DFT results

When Li₂Ga₂Se₃S (C2) is calculated with PET-MAD-S 1.6+D3(BJ) (machine-learned potential), the VRH shear modulus G is 20.69 GPa, the Young's modulus (Voigt–Reuss–Hill average) is 53.31 GPa, the maximum phonon frequency at Γ (simulation cell) is 388.7 cm⁻¹, the enthalpy of mixing ΔH_mix from the I4̄2d end members LiGaS₂ and LiGaSe₂ is 2.652 meV per atom, the polycrystalline Poisson's ratio ν (Hill average) is 0.288 and the polycrystalline longitudinal elastic wave velocity v_l is 4.177 km s⁻¹.
We ran PET-OMAD-S (machine-learned potential) on CaAuCuGe₂ (I4̄m2) and found that its VRH shear modulus G is 15.31 GPa, its Young's modulus (Voigt–Reuss–Hill average) is 43.20 GPa, its C11 is 120.5 GPa, its C12 is 36.19 GPa, its C13 is 73.70 GPa and its C33 is 139.5 GPa.